Calculations on MnCo2AuN (space group P4/mmm) (on the lattice of MnCo2CuN) with PBEsol+DMFT yield a largest lasting moment of a d shell in the paramagnet of 3.316 μB and a largest instantaneous moment of a d shell of 3.525 μB.
With PBEsol+DMFT, we obtain for Zr2CoIr3In2 (space group C222, no. 21) ((010) biaxial strain, ε = +1%) a largest lasting moment of a d shell in the paramagnet of 0.544 μB, a largest instantaneous moment of a d shell of 1.507 μB and a mass enhancement of the quasiparticles of 1.516.
With PBEsol+DMFT, we obtain for RbRhSe2 (space group R3m) a largest lasting moment of a d shell in the paramagnet of 0.000 μB and a largest instantaneous moment of a d shell of 1.167 μB.
With PBEsol+DMFT, we obtain for Ru2CoAl3 (space group P-3m1, no. 164) a largest lasting moment of a d shell in the paramagnet of 0.230 μB, a largest instantaneous moment of a d shell of 1.375 μB and a mass enhancement of the quasiparticles of 1.310.
With PBEsol+DMFT, we obtain for V6N (space group P-31m, no. 162) a largest lasting moment of a d shell in the paramagnet of 0.298 μB, a largest instantaneous moment of a d shell of 1.913 μB and a mass enhancement of the quasiparticles of 1.386.
With PBEsol+DMFT, we obtain for CoNi3 (space group R-3m, no. 166) ((0001) biaxial strain, ε = +0.8%) a largest lasting moment of a d shell in the paramagnet of 1.029 μB, a largest instantaneous moment of a d shell of 1.688 μB and a mass enhancement of the quasiparticles of 2.392.
Calculations on MnFePtGa (space group F-43m) (on the lattice of MnFeNiGa) with PBEsol+DMFT yield a largest lasting moment of a d shell in the paramagnet of 3.190 μB and a largest instantaneous moment of a d shell of 3.414 μB.
Calculations on SnTiS2Se2 (space group P3m1, no. 156) (at 4 GPa) with PBEsol+DMFT yield a largest lasting moment of a d shell in the paramagnet of 0.031 μB and a largest instantaneous moment of a d shell of 1.448 μB.
Calculations on VW2CN2 (space group C2, no. 5) (at 15 GPa) with PBEsol+DMFT yield a largest lasting moment of a d shell in the paramagnet of 0.120 μB, a largest instantaneous moment of a d shell of 1.694 μB and a mass enhancement of the quasiparticles of 1.119.
Calculations on Nb2PdSi2 (space group Immm) (-0.75% uniaxial strain along [100]) with PBEsol+DMFT yield a largest lasting moment of a d shell in the paramagnet of 0.047 μB, a largest instantaneous moment of a d shell of 1.733 μB and a mass enhancement of the quasiparticles of 1.094.
With PBEsol+DMFT, we obtain for MgMnCr4Se8 (space group F-43m) a largest lasting moment of a d shell in the paramagnet of 4.749 μB and a largest instantaneous moment of a d shell of 4.778 μB.
With PBEsol+DMFT, we obtain for W3V2C5 (space group P-6m2) a largest lasting moment of a d shell in the paramagnet of 0.227 μB, a largest instantaneous moment of a d shell of 1.749 μB and a mass enhancement of the quasiparticles of 1.177.
With PBEsol+DMFT, we obtain for HfFe5 (space group F-43m) (+3.6% uniaxial strain along [110]) a largest lasting moment of a d shell in the paramagnet of 2.537 μB and a largest instantaneous moment of a d shell of 2.771 μB.
Calculations on BaCoIrAs2 (space group F222, no. 22) with PBEsol+DMFT yield a largest lasting moment of a d shell in the paramagnet of 0.239 μB, a largest instantaneous moment of a d shell of 1.437 μB and a mass enhancement of the quasiparticles of 1.198.
With PBEsol+DMFT, we obtain for NiTi (space group P21/m, no. 11) ([100]–[010] shear strain: +2.4%) a largest lasting moment of a d shell in the paramagnet of 0.117 μB, a largest instantaneous moment of a d shell of 1.632 μB and a mass enhancement of the quasiparticles of 1.213.
Calculations on TiSi3C4 (space group R3m, no. 160) (at 4 GPa) with PBEsol+DMFT yield a largest lasting moment of a d shell in the paramagnet of 0.000 μB and a largest instantaneous moment of a d shell of 1.468 μB.